Calculated properties

* F-atom loss on electron ionization of gaseous AuF₂ (products: AuF⁺ + F + 2 e⁻): B2GP-PLYP-D3(BJ)//ωB97X-D3(BJ) (remark: not checked against measurements; an electronic state is unsure) thermochemical threshold E_th(0 K) 13.92 eV
* wurtzite GaN (P6₃mc), N self-interstitial (Nᵢ), spin state with total moment 2 μB for defect charge +1 and 1 μB for defect charge 0: DD-r2SCAN donor level (+/0) above E_v 2.28 eV, donor level (+/0) below E_c 1.41 eV
* gadolinium-doped ZrO₂ in the polar Pca2_1 phase, Gd on 6.25% of cation sites with compensating V_O on 1.56% of O sites, film orientation (001), biaxial strain +3%, one Zr₃₀Gd₂O₆₃ SQS, switching path: uniform, polar ↔ spacer layer swap: r2SCAN+rVV10 (remark: not checked against measurements) energy difference between the reversed and initial states at fixed dopant positions -6.6 meV per formula unit, c-axis spontaneous polarization, half the polarization change on switching 36.1 μC/cm²
* beta-Ga₂O₃, Ni substituting for Ga (Ni(Ga)), Ga site with O coordination number 6 and average bond distance 2.00 Å, supercell moment 1 μB for charge 0, 2 μB for charge -1: HSE06 (remark: a lower electronic state was found; such barriers missed their lab check, and real ones can be far lower) classical e⁻ capture barrier (CCD curve crossing, q_initial = 0) 0.31 eV, Marcus-theory energy barrier to electron capture, initial charge 0 0.36 eV
* amorphous In-Ga oxide (In:Ga = 1:2), O atom (bonded to 1 In and 2 Ga; 2.55 Å from the defect) at interstitial H (charge -1; as H on metal; nearest metals Ga at 1.5 Å, In at 3.0 Å, In at 3.0 Å, Ga at 3.1 Å and Ga at 3.2 Å): r²SCAN (remark: not checked against measurements; a learned potential made the glass; usually not the lowest form at this charge; without the cell's charged background, about 0.2 eV higher per unit of positive charge; with the core hole its sign may differ) initial-state ΔBE(O 1s) vs. the O mean in the defect-free film -0.23 eV, initial-state chemical shift of the O 1s XPS binding energy from the same atom's defect-free value -0.13 eV
* clean (110) surface of tungsten, reaction C6H6N* + H2 → aniline + H* at a full inhibitor layer of aniline (bound by aniline → C6H6N* + ½ H2; 2.0 per nm²), cell footprint 1.48 nm²: optB88-vdW//r2SCAN+rVV10 (remark: r2SCAN+rVV10 missed its lab check on layers' densities and losses; a barrierless path may exist; the saddle covers only part of the step) apparent barrier (transition state vs. separated reactants) 0.05 eV, maximum barrier from a local minimum on the reaction path 1.19 eV
* clean (0001) surface of ruthenium, (1-ethyl-1,4-cyclohexadiene)(ethylbenzene)ruthenium adsorbed on a full inhibitor layer of pyridine (bound by pyridine → pyridine*; 2.5 per nm²), cell footprint 1.57 nm²: optB88-vdW//r2SCAN+rVV10 (remark: not checked against measurements) adsorption energy of the intact molecule, negative when bound -1.21 eV
* LiNbO3-type LiTaO₃, Ni interstitial (Niᵢ): DD-RSH-CAM (remark: a lower state may be missing; this method missed its lab check on levels) ZPL of the conduction-band-to-defect transition (initial charge state +3) 5.07 eV, structural relaxation energy after a defect of charge +3 captures an electron 1.15 eV, mean phonon energy E_ph for capture of an electron by the +3 charge state 75 meV, HR factor S, lower limit (e⁻ capture, charge state +3) 15.3, classical barrier height E_b for radiationless electron capture at defect charge +3 3.36 eV, photoluminescence peak energy for radiative recombination of a conduction-band electron with the defect in charge state +3 3.93 eV